aluminum- and vanadium-doped TiO2 anatase (1 Al and 1 V in place of titanium in 16 formula units), most stable of the arrangements considered, mechanically free, symmetry Pm / r²SCAN+rVV10 (remark: not checked against measurements) / min. lattice const.: 3.760 Å / intermediate unit-cell length: 3.765 Å / lattice constant along the longest crystallographic axis: 9.477 Å / V_cell/Z: 33.54 Å^3 / max. displacement from ideal site: 0.15 Å
yttrium- and antimony-doped TiO2 anatase (1 Y and 1 Sb in place of titanium in 16 formula units), minimum-energy configuration among those examined, symmetry C2, at zero applied stress / r²SCAN+rVV10 (remark: not checked against measurements) / min. lattice const.: 3.809 Å / intermediate unit-cell length: 3.809 Å / lattice constant along the longest crystallographic axis: 9.722 Å / V_cell/Z: 35.26 Å^3 / max. displacement from ideal site: 0.25 Å
beryllium- and antimony-doped TiO2 anatase (1 Be and 2 Sb in place of titanium in 16 formula units), minimum-energy configuration among those examined, symmetry P1, at zero applied stress / r²SCAN+rVV10 (remark: not checked against measurements) / min. lattice const.: 3.798 Å / intermediate unit-cell length: 3.801 Å / lattice constant along the longest crystallographic axis: 9.558 Å / V_cell/Z: 34.49 Å^3 / max. displacement from ideal site: 0.88 Å
α-PbO2-type TiO2 supercell (16 formula units) containing 1 Sc_Ti and 1 Cl_O substitutional defects, minimum-energy configuration among those examined, symmetry P1, at zero applied stress / r²SCAN+rVV10 (remark: not checked against measurements; the α-PbO2-type cell's phonons weren't tested) / min. lattice const.: 4.598 Å / intermediate unit-cell length: 4.932 Å / lattice constant along the longest crystallographic axis: 5.553 Å / V_cell/Z: 31.47 Å^3 / max. displacement from ideal site: 0.40 Å